Calculated properties

La2TaSbO8 in Cm was studied in DFT (PBE) (remark: doubtful: it includes the strain energy of another functional's geometry), where its E_mix (ref. LaTaO₄ and LaSbO₄, both Cmc21) equals 1.434 meV/atom.